At the r2SCAN+rVV10 level, AgGaTeSe (I212121) shows a formation energy from the elements of -0.4 eV per atom.